Computed values

Crystal & Symmetry & Case & Theory & Result \\
\hline
CaLa$_{3}$Zn$_{4}$Te$_{2}$ & R$\bar{3}$m, no. 166 & - & r2SCAN & r.m.s. velocity on the Fermi surface 2.88 10⁵ m/s; ratio of the second-smallest to the smallest plasma frequency 1.9 \\
NbO2I & P4mm & - & r²SCAN+rVV10 & magnetization M 0.00 Bohr magnetons per atom \\
SnGe$_{4}$Te$_{5}$ & R3m, no. 160 & temperature: 600, bands: hse06, doping: 19 & Boltzmann transport with scattering in proportion to the density of states (r²SCAN's bands fitted to HSE06's, with spin-orbit coupling) & Seebeck coefficient at 600 K and an electron concentration of 10¹⁹ cm⁻³ (scattering rate proportional to the DOS) -240 uV/K; S (p = 10¹⁹ cm⁻³, T = 600 K, 1/τ ∝ DOS) 276 uV/K \\
Sr$_{2}$PtGa & R3m, no. 160 & - & r2SCAN & density 5.37 g cm⁻³; energy above the convex hull of competing phases 6 meV/atom; cohesive energy E$_{c}$ 3.77 eV atom⁻¹; density of states at the Fermi level 0.84 per eV per atom \\